Computed values

[HSE12s] tetragonal Ga2HfY2 (100) (P4/mbm, no. 127), 18.2 Å thin film: electronic density of states near the Fermi level (within about 0.2 eV) = 0.794 states/eV per atom
[HSE12s] K3ScTa2O9 (P-3m1): electronic density of states near the Fermi level (within about 0.4 eV) = 0.459 states/eV per atom, Hill-averaged shear modulus GH = 92.07 GPa, isotropic Young's modulus in the Voigt–Reuss–Hill (VRH) scheme = 231.3 GPa, C11 = 274.1 GPa, C12 = 89.57 GPa, C13 = 110.2 GPa
[PET-MAD-S 1.6 (machine-learned potential)] Nb2Ti3C5 (C2/m), neutral Nb-on-Ti antisite (site 1 of 2), 30-atom cell, from the pure elements: E_form = 0.73 eV
[GGA-PBEsol] trigonal RhKTe2 (P-3m1, no. 164): bulk modulus K = 46 GPa
[SevenNet-0 (machine-learned potential)] rhombohedral TlAgLi2Cl6 (R3, no. 146), Sn_Tl, 1/4 substitution: substitutional energy = -1.74 eV
[HSE] TiGeO4, (100)-oriented film, ca. 9 Å thick, in the ordered crystal's own setting, outermost Ti sites occupied by Nb (remark: doubtful): work function Φ = 4.35 eV
[PBEsol+D3] CsPS3 (Immm): calculated widest DOS gap near the Fermi level EF = 1.873 eV, calculated gap between the highest occupied and lowest unoccupied levels = 1.873 eV
[HSEsol] BaLaNi2As2 (P-3m1), (11-20) surface, 6.2 Å film: calculated band gap = 0.00 eV
[SG4] trigonal Mo4W3Ta2 (11-20) (P-3m1, no. 164), 4.5 Å thin film (remark: doubtful: it includes the strain energy of another functional's geometry): γ_surf = 3.27 J m⁻²
[MS-PBEl] tetragonal Mo2WTa3N4 (P4mm, no. 99), neutral V_Mo (5-fold site), supercell of 40 atoms: electronic density of states near the Fermi level (within about 0.4 eV) = 0.369 states/eV per atom
[HSE] MnCr2TaO8, (010) film, about 10 Å thick (on the ordered crystal's own axes), with Se for the outermost O: work function Φ = 5.86 eV
[MACE-MPA-0+D3(BJ) (machine-learned potential)] monoclinic GaCdAgTe3 (Cm, no. 8) (remark: without LO-TO splitting): ω_max(Γ) = 206 cm^-1